When a freestanding rutile-type TiO₂ (P42/mnm) nanosheet with (110) faces and a thickness of 6 cation layers (2×1 cell, bare, doped with 2 Sc for Ti and 1 O vacancy per 38 Å² cell, dopants in the outermost cation layer) is calculated with LDA on r2SCAN+rVV10 geometries (remark: the same calculation in r2SCAN+rVV10 missed its lab check), the E_seg relative to the middle of the film (negative means favorable) is -0.477 eV per Sc.